TaAs in I41md, tetragonal, self-supporting film (orientation (001), thickness 1.17 nm), thickness: 8 atomic layers, surfaces: nonequivalent, top termination: Ta; r2SCAN meta-GGA (remark: magnetic here, unlike the bulk, perhaps spuriously); geometry-optimised interlayer separation (layers 1 and 2 from the top) 0.746 Å; geometry-optimised interlayer separation (layers 2 and 3 from the top) 1.995 Å; geometry-optimised interlayer separation (layers 3 and 4 from the top) 0.986 Å
m-ZrO2, Ru_i defect, lowest-energy state along the hop path; r2SCAN meta-GGA (remark: a rival form or path lies close; the supercell may bias an open shell's anisotropy; not checked against measurements); P_min (q = +1, EF at VBM), lowest principal value of the elastic dipole tensor Pij (P > 0 for expansion) 3.6 eV; elastic dipole tensor, middle principal component, q = +1, EF at VBM, positive if the defect expands the lattice 10.8 eV; P_max(q = +1, EF = E_VBM), largest eigenvalue of the elastic dipole tensor (positive = expansion) 15.8 eV
wurtzite AlN with substitutional Be (4.17% of cations) and substitutional O (4.17% of anions), zero stress, one Al46Be2N46O2 special quasirandom structure (SQS), single-domain; r2SCAN+rVV10 (remark: this method missed its lab check); piezoelectric coefficient d33 5.2 pm/V; piezoelectric coefficient d31 -2.0 pm/V; piezoelectric coefficient d15 -2.3 pm/V; effective thin-film piezoelectric constant d33,f, clamped in plane, along c 4.04 pm/V
H-terminated 4H-SiC(000-1) with bilayer steps, reaction CH4(g) + H* → CH3* + H2(g) (exchange with a surface group; the two bonds swap partners) at a surface Si atom at a step's edge, surface cell area 2.62 nm²; ωB97M-V//r2SCAN+rVV10 (remark: not checked against measurements); activation energy from the adsorbed state 3.79 eV; transition-state energy relative to the separated reactants 3.62 eV; Eb,rev referenced to the adsorbed products 3.32 eV; overall energy barrier including desorption (largest rise from any state to a later one) 3.79 eV
Ti in P63/mmc, Pd on Ti's site at the I2 stacking fault on (0001); PBEsol on r2SCAN geometries (remark: not checked against measurements); segregation energy at the site closest to the fault plane (negative = bound) -0.113 eV; ΔE_seg (most favorable site near the fault, negative = segregation favored) -0.194 eV
interstitial H near the interface of Hf0.5Zr0.5O2/SiO2 on Si(001), 0.3 Å into the amorphous SiO2 from interface 4, the lower (001) face of Si against SiO2, bonded to 1 O at charge +1, bonded to 1 Si at charge -1; HISS (remark: one site in one model; shallow levels aren't counted; its depth differs with its charge); preferred charge state for a Fermi level at the Si valence-band edge 1 e; stable charge q with the Fermi energy at the bottom of the Si conduction band -1 e
alpha-Al2O3 in R-3c, rhombohedral, C_O defect, charge +3, spin 1/2, about C1 symmetry, nucleus: O with 4 Al at 1.84 to 1.97 Å, 2.61 Å from the atom with the most spin; PBEsol on HSE06 geometries; ¹⁷O Fermi contact term -8.32 MHz; anisotropic ¹⁷O hyperfine coupling constant b (A∥ = a + 2b) -5.67 MHz; quadrupolar coupling constant χ of oxygen-17 2.05 MHz; site spin magnetisation (Voronoi-cell integration) 0.034 electrons
α-cristobalite SiO2(101) surface with 4.9 NH2/nm², band of the symmetric N-H stretch of weakly hydrogen-bonded NH2 bonded to Si (one mode per cell) at the reacting site before the step N-H* + SiMe3(NMe2) → N-SiMe3* + HNMe2, 1.6 nm² supercell; rev-vdW-DF2 (remark: not checked against measurements; one of several forms of this termination); infrared intensity per cell for polarization perpendicular to the surface 0.6 km/mol